Simulation summary

| formula | space group | theory | magnetic moment [Bohr magnetons per atom] |
|---|---|---|---|
| Zn2CoLa | Cmcm, #63 | DFT (r2SCAN) | 0.0 |